First-principles data

Sc5Pt4Ga (P4/mmm) | DFT-r2SCAN | density of states within about 0.4 eV of the Fermi energy: 0.546 states/eV per atom
rhombohedral Ca₃Y₃AgS₈ (R-3m, No. 166), neutral S vacancy (5-fold site), 30-atom cell, from the pure elements | SCAN+rVV10 (remark: doubtful: it includes the strain energy of another functional's geometry) | formation enthalpy: 3.64 eV
tetragonal ordered Hf₀.₅Zr₀.₅Ga₃ (P4/mmm, No. 123), Sn on the Ga site (next to 8 Ga and 4 Hf), 1 in 24 | r2SCAN+rVV10 | density of states within about 0.4 eV of the Fermi energy: 0.408 states/eV per atom
orthorhombic Ba₂CdSb₂ (Cmc2₁, No. 36), (100) face, 4.9 Å film | DFT-PBEsol | E_vac − E_VBM: 2.79 eV
orthorhombic Zn₃STe₂ (Imm2, No. 44), (100) face, 12.4 Å film | DFT-HSE06 | calculated Eg: 2.76 eV
trigonal Cs₂SiH₆ (P-3m1, No. 164), (11-20) face, 5.7 Å film | DFT-r2SCAN | specific surface energy: 0.33 J m⁻²
Nb₄W₃Mo₄, (110)-oriented slab, about 9 Å thick (on the ordered crystal's own axes), with Co for the outermost W | DFT (LDA) | density of states within about 0.2 eV of the Fermi energy: 0.965 states/eV per atom | spin polarization ratio near the Fermi energy: -2.16 % | maximum site-projected spin moment: 0.140 μB
GeSiC (I41md), (110) surface, 5.9 Å film | DFT-HSE06 | WF: 5.14 eV
Ru2B3 (P63/mmc), Ga substituting for Ru, 6.25% Ga | DFT-r2SCAN | a: 2.913 Å | c: 12.81 Å | average distance from the dopant site to its 7 nearest neighbors: 2.267 Å | relative variation of the volume per atom: 0.599 %
ordered GaTe₀.₅S₀.₅, Si on the Ga site (next to 1 Ga, 1 S and 2 Te) in a sheet, 1 in 16 | WC (remark: doubtful) | WF: 3.76 eV
rhombohedral RbBrF₆ (R-3m, No. 166) | DFT-HSE06 | calculated minimum vertical band gap: 5.403 eV
Nb4Au (C2/m) | DFT-r2SCAN | a: 13.59 Å | length of lattice vector b: 4.796 Å | c: 2.743 Å | ρ_calc: 10.62 g cm⁻³ | average nearest-neighbour interatomic distance: 2.743 Å | lattice parameter β (conventional cell): 96.37 deg
GeSi4C (Imm2), neutral C-on-Si antisite (next to 1 C), 30-atom cell, from the pure elements | DFT-PBEsol | formation enthalpy: 1.41 eV
Pt3Al (I4/mcm) | HLE17 | density of states within about 0.4 eV of the Fermi energy: 0.532 states/eV per atom
triclinic Sb₂Te₂SeS (P-1, No. 2) | HISS (remark: doubtful: this method may have relaxed the cell to another structure than the given one) | me*: 0.39 m_e
hexagonal CoMoP₂ (P6₃/mmc, No. 194), (11-20) face, 8.2 Å film | DFT-HSE06 (remark: doubtful: it includes the strain energy of another functional's geometry) | specific surface energy: 2.66 J m⁻²
orthorhombic Ti₂N₂O (Cmc2₁, No. 36) | r2SCAN+D3(BJ) | average electronic part of the relative permittivity: 5.519 | long-wavelength index of refraction (isotropic average): 2.349
monoclinic MgV₂O₆ (C2/c, No. 15), In on the Mg site, 1 in 4 | rMS-RPBEl (remark: doubtful: it includes the strain energy of another functional's geometry) | substitutional energy: 3.41 eV
trigonal TaPt₃Se₆Te₂ (P3m1, No. 156) | r2SCAN+D3(BJ) | a: 3.730 Å | c: 23.09 Å
CoPt3Cu3 (R3m) | DFT-r2SCAN | lowest optical-branch frequency at the BZ center (negative for an imaginary mode): 30.11 cm-1
hexagonal Hf₄InGaN₂ (P-6m2, No. 187), As on the N site, 1 in 8 | DFT-r2SCAN | a: 3.280 Å | c: 14.33 Å | average distance from the dopant site to its 6 nearest neighbors: 2.471 Å | relative variation of the volume per atom: 3.939 %
monoclinic In₂AlGaSe₄ (Pm, No. 6) | DFT-r2SCAN (remark: doubtful: it includes the strain energy of another functional's geometry) | mixing energy relative to InGaSe₂ and InAlSe₂ in the Pmn21 structure: 1.961 meV atom⁻¹
hexagonal Mg₃Pt₂PdGa₃ (P-62m, No. 189), (10-10) face, 12.0 Å film | SevenNet-0 (machine-learned potential) | specific surface energy: 1.12 J m⁻²
gamma-InSe (R3m), Pt substituting for Se (site 2 of 2), 1 in 14 | HSE06+D3(BJ) | calculated widest gap in the density of states around EF: 1.358 eV | calculated gap between the highest occupied and lowest unoccupied levels: 1.358 eV; vs expt.: undoped InSe (rhombohedral, R3m): band gap 1.32 eV (indirect)